{"compound": "GaBP2", "space_group": "P-4m2", "method": "DFT-PBEsol", "formation energy [eV per atom]": -0.20}
{"compound": "W7Nb", "space_group": "Pm-3", "method": "DFT-PBE", "formation energy [eV per atom]": 0.12}
{"compound": "TiHfCN", "space_group": "P3m1", "method": "DFT-PBEsol", "formation energy [eV per atom]": -1.23}
{"compound": "iridium(IV) sulfide", "space_group": "P42/mnm", "method": "DFT-PBEsol", "formation energy [eV per atom]": -0.27, "measured": "IrS2 (Pnma): formation enthalpy -0.4768 eV/atom"}
{"compound": "InB3N4", "space_group": "P-43m", "method": "rev-vdW-DF2", "formation energy [eV per atom]": -0.32}
{"compound": "ScCu2", "space_group": "I4/mmm", "method": "DFT-PBEsol", "formation energy [eV per atom]": -0.25}
{"compound": "YTiGe", "space_group": "P4/nmm", "method": "PET-OMat-S (machine-learned potential)", "formation energy [eV per atom]": -0.72}
{"compound": "Cu3NbS4", "space_group": "I-42m", "method": "DFT-PBEsol", "formation energy [eV per atom]": -0.55}
{"compound": "Ba4SeS3", "space_group": "Pm-3m", "method": "DFT-PBEsol", "formation energy [eV per atom]": -2.11}
{"compound": "WMoN2", "space_group": "P-6m2", "method": "DFT-PBEsol", "formation energy [eV per atom]": -0.50}
{"compound": "Pt2Si3", "space_group": "P-3m1", "method": "DFT-r2SCAN", "formation energy [eV per atom]": -0.31}
{"compound": "zinc-blende lead(II) sulfide", "method": "PET-OMAD-S (machine-learned potential)", "formation energy [eV per atom]": -0.31, "measured": "PbS (Fm-3m): formation enthalpy -100.4 kJ/mol (298 K)"}